Computed values

Compound; System; Functional; Remark; Cr 2p3/2 XPS chemical shift vs. Cr bonded to 2 O and 2 Cl in CrO2Cl2 vapor [eV]
α-cristobalite SiO2(101) with 4.9 Q³ silanols/nm²; "Cr atom (in CrHO3; bonded to 3 O, and to O of the surface) of the adsorbed product of the step O-CrO2Cl* + H2O → O-CrO2(OH)* + HCl (earlier: CrO2Cl2 binds at O-H and loses Cl as HCl), at a coverage of 0.61/nm²"; PBEsol ΔSCF on r2SCAN+rVV10 geometries; "not checked against measurements; the product may have lower forms; less sure, as electrons probably drifted into a level that the hole pulls down; less sure for a transition metal in a compound"; -1.05